Computed values

Calculations on a Si dangling bond (backed by three O) near the interface of SiO2 on the polar faces of 4H-SiC (4.6 Å into the amorphous SiO2 from interface 1, the Si face, (0001), of 4H-SiC against SiO2, total charge 0, reaction: Si-H + H2S → Si-SH + H2) with HSE06 (remark: one path at one site in one model; an end point may not be fully relaxed; the path dips below its end; the products have a lower arrangement; not checked against measurements) yield a final-state energy relative to the isolated neutral passivated site and gas-phase H2S of 0.30 eV.